DFT results

Au$_3$Mn$_2$ [I4/mmm], biaxially strained by +2% in the (001) plane | rSCAN | calculated E$_{gap}$: 0.0 eV
LaAg2Sn2 [I4/mmm] | DFT-LDA (remark: doubtful: it includes the strain energy of another functional's geometry) | formation energy per atom: -0.5 eV per atom
AsB$_2$P [R3m], (10$\bar{1}$0) plane strained biaxially by +2.4%, remaining dimensions unchanged | GLLB-SC | calculated lowest direct band-gap energy E$_{dir}$: 3.029 eV
delafossite CoO$_2$Pd, [1$\bar{1}$00]–[0001] shear strain: +1.5% | PET-OMAD-S (machine-learned potential) | total energy per atom referenced to zero strain: 0.371 meV/atom | shearing stress (τ): 0.798 GPa
In$_2$Pd$_4$SbSn [Pm] | DFT (PBEsol) | cell volume per atom: 19 Å³ per atom
Mo3GeSi5 [I4mm] | SevenNet-l3i5 (machine-learned potential) | bulk elastic modulus: 204 GPa
PdAgGa2 [P4/mmm] | r²SCAN+SOC (remark: doubtful) | mean carrier speed at the Fermi energy: 9.163 10⁵ m/s
Hf$_4$N$_3$ [R$\bar{3}$m] | DFT (PBEsol) | density of electronic states g(E) within roughly 0.2 eV on either side of the Fermi level: 0.414 states/eV per atom